Computed values

Formula & Space group & System & Method & Result \\
\hline
monoclinic AlGaIn4N6 & Cm, No. 8 & - & mBJ+SOC & calculated lowest direct bandgap 1.679 eV \\
In2S2Se & P-3m1 & - & PBE+D3(BJ) & density 4.571 g/cm^3; ⟨dNN⟩ 2.500 angstrom; unit-cell parameter a 3.969 angstrom; c 9.927 angstrom; mean In-site bond distance (CN = 4) 2.522 angstrom \\
monoclinic Au2In2O3S3 & C2, No. 5 & (100) biaxial strain, ε∥ = +2%, ε⊥ = 0 & PBEsol & ⟨dNN⟩ 2.092 angstrom; shortest center-to-vertex distance in the O coordination polyhedron 2.086 angstrom; distance from O to its farthest first-shell neighbor 2.256 angstrom \\
TeMoO6 & P4/mmm & - & MACE-MPA-0 (machine-learned potential) & Voigt–Reuss–Hill shear modulus 106.8 GPa; Young's modulus (Voigt–Reuss–Hill average) 263.6 GPa; elastic modulus C11 445.2 GPa; elastic modulus C12 7.66 GPa; elastic modulus C13 28.45 GPa; elastic modulus C33 471.1 GPa \\
hexagonal VTaN2 & P-6m2, No. 187 & 6 GPa & MACE-MPA-0 (machine-learned potential) & mean atomic volume 9.7 Å^3/atom \\
Ba2HfNbO6 & P4/mmm & - & PBEsol & incompressibility 177 GPa \\
Sr2ZrHfO6 & Pmm2 & - & LDA & calculated lowest direct bandgap 3.713 eV \\
CdZnW2O8 & P2 & -1.5% biaxial strain in the (100) plane & PBEsol & energy difference ΔE with respect to the unstrained lattice 3.610 meV atom⁻¹; mean in-plane stress (negative in compression) -3.083 GPa \\